Simulation summary

Crystal	Space group	Case	Method	Remark	net spin magnetic moment per cell [μB]	Maximum local spin moment [μB]
wolframite indium tantalate	-	neutral In vacancy defect (VIn), simulation box of 24 atoms	PBE	-	3	0.642
PdPt$_3$S$_3$Te	Pm, No. 6	Fe-for-Pt substitution (FePt) (next to 2 S and 2 Te), 8.33% Fe-doped	PBEsol	doubtful: the moment doesn't fit the electron count, so bands are partly filled on this k-mesh	3.188	2.363
β-silicon nitride	P6$_3$/m, No. 176	neutral N vacancy defect (VN) (site 1 of 2), simulation box of 28 atoms	HSE06	doubtful	0.000	0.000
gamma-Ge3N4	Fd-3m	Al substituting for Ge (4-fold site), 1 in 12	PBEsol	-	0.952	0.037
CrNbS$_4$	P$\bar{6}$m2, No. 187	neutral S vacancy defect (VS) (next to 3 Cr), simulation box of 24 atoms	HSE03	-	13.79	2.590
Cd8Zn3HgS2Se10	P1	As substituting for Se (site 4 of 10), 1 in 10	RPBE	doubtful	0.264	0.107
ordered Ge$_{0.4}$Si$_{0.6}$	Cm, No. 8	neutral Ge vacancy defect (VGe) (next to 4 Si), simulation box of 30 atoms	LDA	doubtful	0.316	0.078
CdNiO$_2$	R$\bar{3}$m, No. 166	neutral Cd vacancy defect (VCd), simulation box of 32 atoms	PBE	-	0.019	1.487